First-principles data

crystal & space group & functional & remark & heat of formation [eV per atom] \\
\hline
MnPd4CuNi3 & Fmm2 & HSE06 & doubtful: it includes the strain energy of another functional's geometry & -0.3 \\